Relaxed structures from a DFT study of Ca on B's site at the coherent twin boundary on (111) in BP (F-43m); a rotation twin

They can include metastable forms, forms that only their symmetry keeps from distorting, and reference structures, such as a clean host or a free molecule. Many lattices were held, and may come from another functional. Learned potentials proposed many of the starting structures, and made any amorphous part.

A periodic cell with the fault and a point defect at one site (167 B, 1 Ca and 168 P atoms, charge -1), relaxed in r2SCAN:
336
Lattice="9.6139 -5.5506 0 0 11.1011 0 0 0 36.678" pbc="T T T"
P 8.015 -2.78 1.923
P 3.208 -0.004 1.926
P 6.412 -0.004 1.926
P 1.605 2.771 1.926
P 4.81 2.771 1.926
P 8.015 2.771 1.923
P 0.004 5.546 1.923
P 3.208 5.546 1.926
P 6.412 5.544 1.922
P 1.607 8.323 1.923
P 4.81 8.322 1.923
P 0.003 11.097 1.926
B 4.81 -0.93 2.577
B 8.016 -0.93 2.575
B 0.004 1.846 2.577
B 3.208 1.846 2.578
B 6.413 1.846 2.577
B 1.606 4.621 2.577
B 4.81 4.621 2.578
B 8.015 4.62 2.575
B 0.006 7.397 2.57
B 3.209 7.397 2.576
B 6.412 7.394 2.569
B 1.606 10.172 2.577
P 4.812 -0.933 4.537
P 8.018 -0.933 4.533
P 0.004 1.844 4.537
P 3.209 1.844 4.539
P 6.415 1.844 4.537
P 1.608 4.62 4.538
P 4.812 4.619 4.538
P 8.016 4.618 4.535
P 0.008 7.395 4.525
P 3.21 7.395 4.536
P 6.414 7.391 4.525
P 1.607 10.17 4.538
B 6.416 -1.866 5.176
B 1.607 0.919 5.191
B 4.812 0.919 5.189
B 8.026 0.922 5.176
B 0.006 3.694 5.188
B 3.21 3.694 5.191
B 6.415 3.694 5.189
B 1.607 6.472 5.185
B 4.815 6.47 5.185
B 8.013 6.469 5.182
B 0.005 9.24 5.183
B 3.21 9.244 5.189
P 6.423 -1.87 7.13
P 4.822 0.913 7.148
P 8.031 0.916 7.13
P 0.009 3.692 7.148
P 1.611 6.472 7.144
P 4.815 6.472 7.144
P 8.012 6.464 7.139
P 0.003 9.237 7.14
P 1.604 0.916 7.151
P 3.211 3.696 7.152
P 6.415 3.693 7.15
P 3.21 9.243 7.15
B 4.816 -2.781 7.8
B 8.023 -2.791 7.797
B 3.21 -0.01 7.802
B 6.447 -0.027 7.752
B 1.607 2.769 7.807
B 4.816 2.768 7.804
B 8.017 2.763 7.8
B 0.015 5.543 7.799
B 6.412 5.543 7.805
B 9.602 5.53 7.782
B 3.213 5.557 7.793
B 1.607 8.32 7.805
P 6.445 -0.024 9.717
P 8.021 -2.794 9.787
P 3.195 -0.005 9.79
P 1.607 2.771 9.794
P 4.806 2.778 9.793
P 8.024 2.765 9.789
P 0.017 5.547 9.789
P 6.411 5.543 9.796
P 9.599 5.531 9.755
P 3.211 5.555 9.772
P 1.608 8.32 9.795
P 4.819 8.315 9.789
B 4.827 0.909 10.347
B 3.213 -1.855 10.448
B 6.425 -1.876 10.435
B 1.559 0.904 10.407
B 8.038 0.921 10.437
B 3.206 3.726 10.436
B 0.004 3.695 10.453
B 6.415 3.69 10.452
B 1.615 6.472 10.456
B 4.81 6.47 10.455
B 8.013 6.461 10.453
B 0.004 9.243 10.452
P 5.605 0.474 12.054
P 1.403 0.857 12.33
P 6.456 -1.918 12.419
P 3.202 -1.848 12.411
P 8.085 0.924 12.424
P 0.01 3.697 12.422
P 6.407 3.705 12.417
P 9.611 3.668 12.425
P 3.204 3.804 12.38
P 1.615 6.485 12.427
P 4.822 6.492 12.426
P 7.988 6.457 12.427
B 9.552 -3.701 13.075
B 4.86 -1.02 13.07
B 8.033 -0.934 13.08
B 6.5 1.865 13.079
B 1.602 4.647 13.074
B 8.017 4.612 13.074
B 4.807 4.662 13.065
B 0.041 7.395 13.077
B 3.214 7.403 13.075
B 6.42 7.364 13.077
B 1.564 10.161 13.058
Ca 3.691 1.398 13.25
P 6.398 -3.695 15.046
P 9.588 -3.687 15.048
P 1.588 -0.909 15.042
P 4.806 -0.911 15.049
P 8.013 -0.92 15.046
P 9.608 1.862 15.046
P 1.584 4.644 15.048
P 4.797 4.641 15.044
P 8 4.636 15.044
P 3.192 7.412 15.044
P 6.396 1.857 15.051
P 3.127 1.92 15.578
B 9.6 -5.536 15.704
B 7.993 -2.767 15.713
B 6.409 0.007 15.705
B 9.604 0.018 15.712
B 8.001 2.791 15.705
B 3.192 5.561 15.705
B 6.397 5.56 15.711
B 1.593 8.342 15.708
B 4.79 8.333 15.705
B 3.183 -0.011 15.775
B 1.492 2.844 15.801
B 4.823 2.818 15.779
P 9.6 -5.538 17.672
P 4.792 -2.764 17.677
P 7.995 -2.76 17.683
P 3.192 -0.022 17.711
P 6.399 0.012 17.673
P 9.598 0.015 17.682
P 1.533 2.821 17.733
P 4.83 2.812 17.716
P 8 2.791 17.678
P 3.192 5.565 17.672
P 6.401 5.561 17.68
P 1.594 8.339 17.677
B 7.999 -4.611 18.331
B 6.393 -1.838 18.33
B 1.581 0.94 18.337
B 4.799 0.938 18.333
B 7.999 0.941 18.33
B 3.187 3.72 18.337
B 9.604 3.713 18.328
B 1.589 6.489 18.33
B 4.796 6.487 18.328
B 9.568 -1.818 18.386
B 6.418 3.725 18.371
B 3.192 9.244 18.366
P 8.001 -4.613 20.295
P 6.395 -1.837 20.295
P 9.583 -1.827 20.324
P 1.587 0.937 20.295
P 4.797 0.937 20.294
P 7.998 0.939 20.295
P 3.192 3.716 20.296
P 6.411 3.72 20.315
P 9.603 3.713 20.293
P 1.591 6.487 20.294
P 4.796 6.487 20.293
P 3.193 9.25 20.312
B 6.398 -3.688 20.947
B 3.192 1.863 20.945
B 9.602 1.862 20.947
B 9.599 -3.686 20.955
B 1.591 -0.915 20.952
B 4.794 -0.915 20.952
B 7.989 -0.907 20.967
B 6.399 1.864 20.953
B 1.587 4.64 20.954
B 4.797 4.639 20.952
B 8.008 4.642 20.962
B 3.193 7.405 20.96
P 6.399 -3.69 22.908
P 9.603 -3.69 22.912
P 1.591 -0.915 22.911
P 4.797 -0.914 22.911
P 7.994 -0.91 22.919
P 3.194 1.861 22.907
P 6.399 1.861 22.912
P 9.604 1.861 22.908
P 1.592 4.637 22.912
P 4.797 4.637 22.911
P 8.007 4.639 22.916
P 3.195 7.406 22.914
B 9.606 -5.539 23.569
B 4.797 -2.766 23.563
B 8 -2.764 23.565
B 3.194 0.01 23.562
B 6.396 0.012 23.571
B 9.602 0.011 23.564
B 1.592 2.786 23.563
B 4.797 2.786 23.562
B 8.003 2.786 23.564
B 3.195 5.559 23.569
B 6.401 5.561 23.564
B 1.592 8.335 23.563
P 9.607 -5.542 25.524
P 4.799 -2.767 25.521
P 8.003 -2.767 25.521
P 3.196 0.009 25.52
P 6.399 0.009 25.525
P 9.605 0.009 25.521
P 1.594 2.783 25.521
P 4.798 2.784 25.52
P 8.004 2.784 25.521
P 3.196 5.558 25.524
P 6.401 5.559 25.521
P 1.594 8.334 25.521
B 8.004 -4.617 26.176
B 3.197 -1.842 26.175
B 6.401 -1.842 26.177
B 9.606 -1.842 26.175
B 1.595 0.933 26.177
B 4.798 0.934 26.177
B 8.003 0.933 26.177
B 3.197 3.708 26.177
B 6.401 3.708 26.175
B 9.606 3.708 26.176
B 1.594 6.483 26.176
B 4.799 6.483 26.176
P 8.006 -4.62 28.158
P 3.199 -1.845 28.157
P 6.403 -1.845 28.158
P 9.608 -1.845 28.157
P 1.597 0.931 28.158
P 4.8 0.931 28.158
P 8.006 0.931 28.158
P 3.199 3.705 28.158
P 6.403 3.706 28.157
P 9.608 3.706 28.158
P 1.596 6.481 28.158
P 4.801 6.481 28.158
B 9.609 -5.545 28.816
B 4.801 -2.77 28.816
B 8.006 -2.77 28.816
B 3.199 0.005 28.816
B 6.404 0.005 28.816
B 9.608 0.005 28.816
B 1.597 2.781 28.816
B 4.802 2.781 28.816
B 8.006 2.781 28.816
B 3.199 5.556 28.815
B 6.404 5.556 28.816
B 1.597 8.331 28.816
P 9.61 -5.548 30.771
P 4.803 -2.772 30.771
P 8.008 -2.772 30.771
P 3.201 0.003 30.771
P 6.406 0.003 30.771
P 9.61 0.003 30.771
P 1.599 2.778 30.771
P 4.803 2.778 30.771
P 8.008 2.778 30.771
P 3.201 5.554 30.771
P 6.406 5.553 30.771
P 1.599 8.329 30.771
B 6.406 -3.698 31.423
B 9.611 -3.698 31.423
B 1.599 -0.922 31.423
B 4.804 -0.922 31.423
B 8.008 -0.922 31.423
B 3.201 1.853 31.423
B 6.406 1.853 31.423
B 9.611 1.853 31.423
B 1.599 4.628 31.423
B 4.804 4.628 31.423
B 8.008 4.628 31.423
B 3.202 7.403 31.423
P 6.408 -3.7 33.382
P 9.612 -3.7 33.381
P 1.601 -0.924 33.381
P 4.806 -0.924 33.381
P 8.01 -0.924 33.381
P 3.203 1.851 33.382
P 6.408 1.851 33.381
P 9.612 1.851 33.382
P 1.601 4.626 33.381
P 4.805 4.626 33.381
P 8.01 4.626 33.381
P 3.203 7.402 33.381
B 8.011 -4.625 34.033
B 3.204 -1.849 34.033
B 6.408 -1.85 34.033
B 1.601 0.925 34.034
B 4.806 0.925 34.034
B 8.011 0.925 34.033
B -0.001 3.701 34.033
B 3.204 3.701 34.034
B 6.408 3.7 34.033
B 1.602 6.476 34.033
B 4.806 6.476 34.033
B -0.001 9.251 34.033
P 3.206 -1.851 35.991
P 6.41 -1.852 35.992
P 1.603 0.923 35.993
P 4.808 0.923 35.993
P 8.012 0.923 35.992
P 0.001 3.698 35.991
P 3.205 3.699 35.993
P 6.41 3.698 35.991
P 1.603 6.474 35.992
P 4.808 6.474 35.992
P 8.012 6.473 35.992
P 0.001 9.249 35.992
B 8.013 -2.778 36.643
B 3.206 -0.002 36.644
B 6.41 -0.002 36.644
B 1.604 2.773 36.644
B 4.808 2.773 36.644
B 8.012 2.773 36.643
B 0.002 5.548 36.643
B 3.206 5.548 36.644
B 6.41 5.547 36.642
B 1.605 8.325 36.642
B 4.808 8.324 36.643
B 0.001 11.099 36.644

A periodic cell with the fault and a point defect at one site (167 B, 1 Ca and 168 P atoms, charge -1), relaxed in r2SCAN:
336
Lattice="9.6139 -5.5506 0 0 11.1011 0 0 0 36.678" pbc="T T T"
P 4.813 -2.773 1.92
P 8.018 -2.773 1.919
P 0.006 0.002 1.922
P 3.21 0.002 1.923
P 6.414 0.002 1.922
P 1.608 2.777 1.923
P 4.812 2.777 1.922
P 8.016 2.778 1.919
P 0.005 5.553 1.92
P 3.21 5.552 1.922
P 6.415 5.552 1.919
P 1.608 8.329 1.919
B 6.416 -3.699 2.566
B 1.608 -0.923 2.574
B 4.813 -0.924 2.573
B 8.018 -0.923 2.571
B 0.005 1.853 2.574
B 3.21 1.852 2.574
B 6.415 1.853 2.573
B 1.607 4.628 2.573
B 4.813 4.628 2.573
B 8.018 4.628 2.572
B 0.006 7.405 2.566
B 3.21 7.404 2.571
P 6.418 -3.699 4.521
P 1.609 -0.922 4.534
P 4.814 -0.924 4.532
P 8.019 -0.923 4.529
P 0.006 1.853 4.533
P 3.211 1.853 4.534
P 6.417 1.853 4.532
P 1.608 4.629 4.532
P 4.814 4.629 4.532
P 8.019 4.629 4.531
P 0.007 7.406 4.521
P 3.211 7.404 4.529
B 8.017 -4.622 5.182
B 6.418 -1.854 5.175
B 3.211 -1.849 5.184
B 1.609 0.928 5.185
B 4.815 0.927 5.183
B 8.025 0.931 5.175
B 0.006 3.704 5.184
B 3.211 3.705 5.183
B 6.418 3.704 5.182
B 1.605 6.483 5.175
B 4.819 6.483 5.175
B 0.006 9.252 5.182
P 8.016 -4.624 7.141
P 6.423 -1.855 7.13
P 3.211 -1.847 7.143
P 1.607 0.927 7.144
P 4.821 0.924 7.141
P 8.03 0.928 7.13
P 0.007 3.703 7.143
P 3.212 3.712 7.141
P 6.418 3.705 7.141
P 1.606 6.489 7.13
P 4.82 6.489 7.13
P 0.004 9.253 7.141
B 4.818 -2.767 7.796
B 8.021 -2.777 7.798
B 3.211 0 7.794
B 6.444 -0.012 7.761
B 1.606 2.78 7.794
B 4.819 2.781 7.787
B 8.018 2.776 7.798
B 9.611 5.548 7.791
B 0.013 5.554 7.796
B 3.213 5.585 7.762
B 6.413 5.555 7.798
B 1.606 8.333 7.798
P 6.444 -0.013 9.725
P 3.211 5.585 9.727
P 4.817 -2.771 9.786
P 8.019 -2.777 9.788
P 0.003 0.002 9.772
P 3.209 0.001 9.778
P 1.606 2.778 9.778
P 4.813 2.778 9.768
P 8.018 2.777 9.787
P 0.01 5.557 9.786
P 6.415 5.555 9.787
P 1.604 8.332 9.788
B 4.854 0.899 10.343
B 3.206 3.753 10.345
B 8.017 -4.627 10.449
B 6.421 -1.851 10.442
B 3.211 -1.848 10.445
B 1.596 0.921 10.433
B 8.021 0.926 10.443
B 0.006 3.704 10.446
B 6.411 3.701 10.44
B 1.608 6.485 10.442
B 4.813 6.483 10.443
B 0.002 9.256 10.449
P 5.048 0.748 12.227
P 3.172 3.993 12.231
P 6.435 -1.887 12.418
P 9.613 -1.852 12.413
P 1.524 0.88 12.377
P 8.047 0.927 12.419
P 6.401 3.695 12.405
P 9.6 3.69 12.42
P 1.584 6.516 12.418
P 4.826 6.505 12.419
P 7.996 6.469 12.42
P 3.202 9.251 12.412
B 4.847 -0.985 13.049
B 6.449 1.826 13.043
B 1.571 4.689 13.05
B 4.806 4.672 13.043
B 6.423 -3.708 13.066
B 9.585 -3.716 13.059
B 8.015 -0.927 13.068
B 8.005 4.621 13.067
B 0.001 7.416 13.066
B 3.205 7.404 13.068
B 1.575 10.159 13.059
Ca 3.494 2.011 13.671
P 9.605 -3.706 15.036
P 4.809 -0.929 15.032
P 8.01 -0.932 15.039
P 6.402 1.836 15.042
P 9.608 1.849 15.041
P 1.6 4.63 15.032
P 4.791 4.626 15.042
P 8.005 4.622 15.037
P 3.198 7.402 15.039
P 6.405 7.396 15.041
P 1.593 10.171 15.036
B 8.006 -2.78 15.707
B 6.406 -0.009 15.706
B 9.607 -0.004 15.702
B 8.003 2.775 15.701
B 6.405 5.543 15.701
B 9.608 5.547 15.703
B 3.195 5.552 15.706
B 1.596 8.324 15.706
B 4.8 8.321 15.701
B 3.197 -0.083 15.769
B 1.526 2.811 15.769
B 4.858 2.805 15.807
P 3.174 1.834 16.075
P 8.001 -2.776 17.679
P 3.196 -0.062 17.735
P 6.405 -0.008 17.677
P 9.602 -0.004 17.677
P 1.544 2.799 17.736
P 8.004 2.774 17.677
P 6.405 5.545 17.677
P 9.601 5.543 17.674
P 3.195 5.551 17.677
P 1.597 8.317 17.679
P 4.797 8.318 17.676
P 4.841 2.795 17.752
B 6.398 -1.858 18.329
B 8.004 0.924 18.327
B 9.608 3.693 18.327
B 1.59 6.47 18.329
B 4.803 6.47 18.327
B 8.003 6.474 18.327
B 9.568 -1.832 18.381
B 1.577 0.911 18.352
B 4.812 0.907 18.356
B 3.192 3.714 18.356
B 6.435 3.715 18.381
B 3.197 9.203 18.381
P 6.4 -1.855 20.296
P 9.589 -1.844 20.321
P 1.588 0.917 20.304
P 4.805 0.915 20.307
P 8.003 0.922 20.294
P 3.195 3.704 20.307
P 6.419 3.706 20.322
P 9.608 3.696 20.294
P 1.594 6.47 20.295
P 4.801 6.47 20.294
P 8.005 6.472 20.294
P 3.197 9.226 20.321
B 3.197 1.846 20.949
B 9.606 1.846 20.949
B 6.402 7.396 20.949
B 9.602 -3.702 20.957
B 4.799 -0.936 20.96
B 7.994 -0.924 20.966
B 6.406 1.848 20.958
B 1.589 4.624 20.96
B 4.804 4.624 20.958
B 8.015 4.627 20.966
B 3.197 7.385 20.966
B 1.595 10.166 20.957
P 9.605 -3.704 22.914
P 4.801 -0.932 22.916
P 7.998 -0.925 22.919
P 3.198 1.846 22.909
P 6.405 1.847 22.915
P 9.608 1.846 22.91
P 1.594 4.623 22.916
P 4.802 4.623 22.915
P 8.012 4.625 22.919
P 3.199 7.389 22.919
P 6.403 7.397 22.91
P 1.596 10.17 22.914
B 8.003 -2.778 23.567
B 3.198 -0.004 23.564
B 6.4 -0.002 23.572
B 9.605 -0.002 23.567
B 1.596 2.772 23.564
B 4.802 2.772 23.564
B 8.008 2.773 23.567
B 3.199 5.543 23.573
B 6.406 5.548 23.567
B 9.611 5.548 23.572
B 1.596 8.319 23.567
B 4.801 8.319 23.567
P 8.006 -2.778 25.523
P 3.2 -0.003 25.522
P 6.403 -0.002 25.526
P 9.608 -0.002 25.523
P 1.598 2.772 25.522
P 4.803 2.772 25.522
P 8.008 2.772 25.523
P 3.2 5.545 25.526
P 6.406 5.548 25.523
P 9.611 5.548 25.526
P 1.598 8.321 25.523
P 4.802 8.321 25.523
B 6.404 -1.853 26.178
B 9.609 -1.853 26.176
B 1.599 0.923 26.178
B 4.802 0.923 26.178
B 8.007 0.922 26.178
B 3.2 3.696 26.178
B 6.406 3.698 26.176
B 9.61 3.697 26.178
B 1.598 6.472 26.178
B 4.803 6.472 26.178
B 8.008 6.473 26.178
B 3.2 9.248 26.176
P 6.406 -1.853 28.159
P 9.611 -1.852 28.158
P 1.6 0.923 28.159
P 4.803 0.923 28.159
P 8.009 0.923 28.159
P 3.202 3.698 28.159
P 6.406 3.698 28.158
P 9.611 3.698 28.159
P 1.599 6.473 28.159
P 4.804 6.473 28.159
P 8.009 6.474 28.159
P 3.202 9.249 28.158
B 8.009 -2.777 28.816
B 3.202 -0.002 28.816
B 6.406 -0.002 28.816
B 9.611 -0.002 28.816
B 1.6 2.773 28.816
B 4.805 2.773 28.816
B 8.009 2.773 28.816
B 3.202 5.548 28.816
B 6.407 5.549 28.816
B 9.612 5.549 28.816
B 1.6 8.324 28.816
B 4.804 8.324 28.816
P 8.011 -2.776 30.771
P 3.204 -0.001 30.771
P 6.408 -0.001 30.771
P 9.613 -0.001 30.771
P 1.601 2.774 30.771
P 4.806 2.774 30.771
P 8.01 2.774 30.771
P 3.204 5.549 30.771
P 6.408 5.549 30.771
P 9.613 5.549 30.771
P 1.601 8.325 30.771
P 4.806 8.325 30.771
B 1.602 -0.926 31.423
B 4.806 -0.926 31.422
B 8.011 -0.926 31.422
B 0 1.849 31.423
B 3.204 1.849 31.423
B 6.408 1.849 31.422
B 1.602 4.625 31.422
B 4.806 4.624 31.423
B 8.011 4.625 31.422
B -0.001 7.4 31.422
B 3.204 7.4 31.422
B 6.409 7.4 31.423
P 6.411 -3.701 33.38
P 1.604 -0.925 33.38
P 4.809 -0.925 33.38
P 8.013 -0.925 33.38
P 0.002 1.85 33.38
P 3.206 1.85 33.38
P 6.41 1.85 33.38
P 1.604 4.626 33.38
P 4.808 4.625 33.38
P 8.013 4.625 33.38
P 0.001 7.401 33.38
P 3.206 7.401 33.38
B 8.014 -4.625 34.032
B 6.411 -1.85 34.031
B 3.207 -1.849 34.031
B 1.604 0.926 34.032
B 4.809 0.925 34.032
B 8.013 0.925 34.031
B 0.002 3.701 34.031
B 3.206 3.701 34.032
B 6.411 3.7 34.031
B 1.604 6.476 34.031
B 4.808 6.476 34.031
B 0.002 9.252 34.032
P 8.015 -4.625 35.99
P 3.209 -1.848 35.989
P 6.413 -1.849 35.989
P 1.606 0.927 35.99
P 4.811 0.926 35.99
P 8.015 0.926 35.989
P 0.004 3.702 35.989
P 3.208 3.702 35.99
P 6.412 3.701 35.989
P 1.606 6.477 35.989
P 4.81 6.477 35.989
P 0.003 9.253 35.989
B 4.811 -2.774 36.64
B 8.016 -2.774 36.639
B 0.004 0.002 36.641
B 3.209 0.001 36.642
B 6.413 0.001 36.641
B 1.606 2.777 36.642
B 4.811 2.777 36.641
B 8.015 2.777 36.64
B 0.004 5.552 36.64
B 3.208 5.552 36.641
B 6.413 5.551 36.64
B 1.607 8.328 36.639

A periodic cell with the fault and a point defect at one site (167 B, 1 Ca and 168 P atoms, charge -1), relaxed in r2SCAN:
336
Lattice="9.6139 -5.5506 0 0 11.1011 0 0 0 36.678" pbc="T T T"
P 9.61 -5.549 1.928
P 4.801 -2.772 1.925
P 8.008 -2.773 1.926
P 3.2 0.002 1.929
P 6.405 0.002 1.928
P 9.61 0 1.925
P 1.599 2.777 1.928
P 4.803 2.777 1.928
P 8.006 2.777 1.926
P 3.2 5.553 1.928
P 6.404 5.553 1.926
P 1.598 8.328 1.926
B 6.403 -3.697 2.572
B 9.609 -3.698 2.579
B 1.598 -0.923 2.58
B 4.802 -0.923 2.58
B 8.007 -0.924 2.578
B 9.608 1.85 2.572
B 3.201 1.852 2.58
B 6.404 1.852 2.58
B 1.598 4.627 2.579
B 4.802 4.627 2.579
B 8.006 4.627 2.577
B 3.199 7.404 2.578
P 9.605 -3.699 4.539
P 4.8 -0.924 4.541
P 8.005 -0.925 4.538
P 9.605 1.848 4.528
P 3.198 1.851 4.541
P 6.402 1.85 4.54
P 1.595 4.627 4.54
P 4.8 4.627 4.54
P 8.003 4.625 4.536
P 3.196 7.403 4.537
P 6.399 7.404 4.527
P 1.595 10.175 4.54
B 6.402 -1.852 5.187
B 9.606 -1.849 5.192
B 1.595 0.926 5.191
B 4.799 0.926 5.194
B 8.006 0.925 5.187
B 3.198 3.702 5.193
B 6.401 3.701 5.191
B 9.604 3.692 5.179
B 1.591 6.479 5.185
B 4.801 6.48 5.184
B 7.995 6.48 5.179
B 3.197 9.251 5.192
P 6.403 -1.853 7.147
P 8.005 0.921 7.146
P 9.597 3.689 7.133
P 1.589 6.482 7.142
P 4.797 6.483 7.142
P 7.988 6.474 7.133
P 9.605 -1.85 7.152
P 1.584 0.92 7.151
P 4.8 0.923 7.155
P 3.196 3.706 7.153
P 6.397 3.698 7.151
P 3.196 9.251 7.153
B 4.8 -2.772 7.808
B 8.003 -2.779 7.802
B 3.194 -0.003 7.807
B 6.411 -0.009 7.796
B 9.607 0 7.807
B 1.592 2.777 7.804
B 4.8 2.775 7.809
B 7.998 2.768 7.802
B 6.391 5.55 7.8
B 9.572 5.532 7.755
B 3.194 5.573 7.784
B 1.59 8.328 7.802
P 9.575 5.532 9.72
P 4.8 -2.771 9.798
P 7.996 -2.779 9.791
P 3.207 0.001 9.795
P 6.409 -0.006 9.775
P 9.606 0 9.798
P 1.603 2.788 9.793
P 4.801 2.776 9.795
P 8 2.764 9.792
P 3.196 5.576 9.756
P 6.389 5.553 9.789
P 1.588 8.322 9.792
B 1.578 0.917 10.351
B 4.828 0.913 10.44
B 9.597 3.68 10.44
B 3.209 3.752 10.407
B 7.981 6.475 10.438
B 9.605 -1.854 10.45
B 6.403 -1.849 10.458
B 8.002 0.917 10.459
B 6.402 3.7 10.456
B 1.593 6.477 10.454
B 4.794 6.484 10.455
B 3.193 9.251 10.455
P 0.811 0.457 12.058
P 3.25 3.924 12.327
P 6.416 -1.869 12.429
P 3.21 -1.85 12.42
P 4.891 0.877 12.385
P 8.011 0.911 12.43
P 9.577 3.639 12.427
P 0.003 3.702 12.413
P 6.402 3.694 12.425
P 1.574 6.497 12.427
P 4.804 6.509 12.43
P 7.929 6.471 12.422
B 9.504 -3.699 13.072
B 4.838 -0.943 13.068
B 8.009 -0.933 13.078
B 6.425 1.841 13.077
B 9.587 1.819 13.08
B 7.993 4.612 13.083
B 1.609 4.668 13.061
B 4.842 4.684 13.078
B 3.19 7.403 13.077
B 6.373 7.413 13.079
B 1.572 10.091 13.083
Ca 2.56 1.682 13.234
P 6.421 -3.694 15.048
P 4.825 -0.925 15.047
P 8.027 -0.92 15.046
P 1.625 4.63 15.044
P 8.016 4.621 15.049
P 0.014 7.399 15.048
P 3.22 7.406 15.046
P 1.615 -0.917 15.053
P 0.014 1.843 15.051
P 6.434 1.856 15.051
P 4.832 4.64 15.051
P 3.304 1.878 15.563
B 4.823 -2.77 15.713
B 8.028 -2.765 15.707
B 0.007 -0.004 15.706
B 6.425 0.005 15.707
B 8.032 2.774 15.714
B 0.019 5.55 15.71
B 3.224 5.555 15.706
B 6.427 5.562 15.714
B 1.621 8.327 15.707
B 3.234 -0.037 15.782
B 1.606 2.797 15.776
B 4.919 2.834 15.803
P 4.822 -2.774 17.681
P 8.03 -2.768 17.679
P 0.016 0.002 17.675
P 3.225 -0.039 17.718
P 6.429 0.003 17.674
P 1.592 2.796 17.712
P 4.881 2.812 17.734
P 8.033 2.781 17.684
P 0.017 5.551 17.679
P 3.224 5.556 17.674
P 6.432 5.557 17.684
P 1.622 8.328 17.679
B 8.031 -4.618 18.331
B 6.425 -1.847 18.329
B 1.618 0.924 18.334
B 4.833 0.93 18.339
B 8.03 0.929 18.331
B 3.228 3.71 18.337
B 1.619 6.477 18.329
B 4.826 6.479 18.332
B 0.021 9.253 18.331
B 0.002 3.714 18.367
B 6.46 3.723 18.386
B 3.223 9.23 18.372
P 8.032 -4.62 20.296
P 6.426 -1.846 20.293
P 1.619 0.927 20.295
P 4.829 0.928 20.296
P 8.029 0.929 20.294
P 0.007 3.71 20.313
P 3.224 3.707 20.296
P 6.446 3.715 20.324
P 1.62 6.478 20.293
P 4.825 6.478 20.295
P 3.223 9.239 20.315
P 0.02 9.255 20.296
B 6.427 -3.697 20.948
B 3.223 1.854 20.946
B 0.018 7.404 20.947
B 1.621 -0.924 20.953
B 4.825 -0.924 20.952
B 8.023 -0.918 20.96
B 0.017 1.855 20.953
B 6.43 1.856 20.954
B 1.619 4.63 20.952
B 4.828 4.631 20.955
B 8.041 4.636 20.967
B 3.222 7.395 20.962
P 6.425 -3.697 22.908
P 1.618 -0.922 22.912
P 4.824 -0.922 22.911
P 8.023 -0.919 22.914
P 0.016 1.853 22.911
P 3.221 1.854 22.906
P 6.427 1.853 22.912
P 1.619 4.63 22.911
P 4.824 4.63 22.912
P 8.035 4.633 22.919
P 0.016 7.404 22.908
P 3.221 7.398 22.916
B 4.822 -2.773 23.564
B 8.026 -2.771 23.564
B 0.019 0.005 23.571
B 3.221 0.003 23.562
B 6.423 0.004 23.569
B 1.618 2.779 23.562
B 4.823 2.779 23.562
B 8.029 2.78 23.565
B 0.015 5.554 23.563
B 3.22 5.551 23.569
B 6.427 5.555 23.565
B 1.618 8.328 23.564
P 4.82 -2.772 25.521
P 8.024 -2.772 25.521
P 0.015 0.005 25.525
P 3.218 0.004 25.52
P 6.421 0.004 25.524
P 1.616 2.779 25.52
P 4.82 2.779 25.521
P 8.026 2.779 25.522
P 0.013 5.554 25.521
P 3.218 5.553 25.524
P 6.423 5.555 25.522
P 1.615 8.329 25.521
B 8.025 -4.622 26.177
B 3.217 -1.847 26.175
B 6.421 -1.847 26.176
B 1.616 0.929 26.177
B 4.819 0.929 26.177
B 8.024 0.929 26.177
B 0.013 3.704 26.175
B 3.217 3.703 26.177
B 6.422 3.704 26.175
B 1.615 6.479 26.176
B 4.82 6.479 26.177
B 0.013 9.255 26.177
P 8.021 -4.622 28.158
P 3.214 -1.847 28.157
P 6.419 -1.847 28.158
P 1.612 0.929 28.159
P 4.816 0.928 28.158
P 8.021 0.928 28.158
P 0.009 3.703 28.158
P 3.214 3.703 28.158
P 6.419 3.703 28.158
P 1.612 6.479 28.158
P 4.817 6.479 28.158
P 0.01 9.254 28.158
B 4.816 -2.772 28.816
B 8.02 -2.772 28.816
B 0.009 0.003 28.816
B 3.214 0.003 28.817
B 6.418 0.003 28.816
B 1.611 2.779 28.817
B 4.816 2.778 28.817
B 8.02 2.778 28.816
B 0.009 5.554 28.816
B 3.214 5.554 28.816
B 6.418 5.554 28.816
B 1.611 8.329 28.816
P 4.813 -2.772 30.772
P 8.018 -2.772 30.772
P 0.006 0.003 30.772
P 3.211 0.003 30.772
P 6.415 0.003 30.772
P 1.608 2.778 30.772
P 4.813 2.778 30.772
P 8.018 2.778 30.772
P 0.006 5.554 30.772
P 3.211 5.554 30.772
P 6.415 5.554 30.772
P 1.608 8.329 30.772
B 6.415 -3.697 31.425
B 1.608 -0.922 31.424
B 4.813 -0.922 31.425
B 8.017 -0.922 31.424
B 0.006 1.853 31.424
B 3.21 1.853 31.425
B 6.415 1.853 31.425
B 1.608 4.629 31.425
B 4.812 4.628 31.424
B 8.017 4.628 31.424
B 0.006 7.404 31.425
B 3.21 7.404 31.425
P 6.412 -3.697 33.383
P 1.605 -0.922 33.383
P 4.81 -0.922 33.383
P 8.014 -0.922 33.383
P 0.003 1.853 33.383
P 3.207 1.853 33.383
P 6.412 1.853 33.383
P 1.605 4.629 33.383
P 4.809 4.629 33.383
P 8.014 4.629 33.383
P 0.002 7.404 33.383
P 3.207 7.404 33.383
B 8.014 -4.622 34.035
B 3.206 -1.847 34.035
B 6.411 -1.847 34.035
B 1.604 0.928 34.036
B 4.809 0.928 34.036
B 8.013 0.928 34.035
B 0.002 3.703 34.035
B 3.207 3.704 34.036
B 6.411 3.703 34.035
B 1.604 6.479 34.036
B 4.809 6.479 34.035
B 0.002 9.254 34.035
P 8.011 -4.623 35.995
P 3.203 -1.847 35.994
P 6.408 -1.847 35.994
P 1.602 0.928 35.995
P 4.806 0.928 35.995
P 8.011 0.928 35.994
P 0 3.703 35.993
P 3.204 3.703 35.995
P 6.408 3.703 35.994
P 9.613 3.704 35.994
P 1.601 6.479 35.995
P 4.806 6.479 35.994
B 9.613 -5.548 36.647
B 4.805 -2.771 36.645
B 8.011 -2.772 36.645
B 3.203 0.003 36.647
B 6.408 0.003 36.647
B 9.613 0.002 36.645
B 1.601 2.778 36.646
B 4.806 2.778 36.647
B 8.009 2.778 36.645
B 3.203 5.554 36.646
B 6.407 5.553 36.645
B 1.601 8.329 36.645
